Computed values

With DFT-r2SCAN, we obtain for Ti5Pt3Ni2Ge5 in C2 an a of 13.00 angstrom, a cell parameter along the b axis of 5.825 angstrom and a cell length c of 9.183 angstrom.
With DFT-PBEsol, we obtain for $\mathrm{Pt_{Al}}$ in Ta$_3$AlC$_2$ in P6$_3$/mmc (1 in 8) an electronic DOS in a window of about ±0.4 eV centered on the Fermi energy of 0.334 states/eV per atom.
Calculations on the (1 0 0) Na$_5$HCl$_4$ surface in I4/mmm (3.9 Å film) with HISS yield a VBM depth below vacuum of 6.5 eV.
Calculations on $\mathrm{O_{i}}$[0] in V$_6$RhCu in Pm-3 (32-atom cell) with DFT-r2SCAN yield a greatest distance moved by any host atom of 0.153 angstrom.
Calculations on $\mathrm{In_{Pt}}$[0] in Pt$_3$In$_8$Ga in Pm-3m (24-atom cell) with rSCAN yield an electronic DOS in a window of about ±0.4 eV centered on the Fermi energy of 0.294 states/eV per atom.
With M06-2X, we obtain for Fe2Sb2SeS in P-1 a calculated band gap of 2.8 eV.
Calculations on the (1 1 0) Al$_2$NP surface in Pmc2$_1$ (6.0 Å film) with HISS yield a calculated min. direct gap of 3.492 eV.
With r2SCAN+D3(BJ), we obtain for In$_3$GaTe$_3$Se in Pm an average electron effective mass of 0.15 m_e.